DFT results

PET-MAD-S 1.6 (machine-learned potential) run on BaCs2I6Sn (space group P4/m, no. 83), (001) plane strained biaxially by -1% finished: atomic volume = 50.9 Å3/atom
MS2 run on CsLuC2O6 (space group C2/c) finished: conduction-band effective mass = 1.07 m_e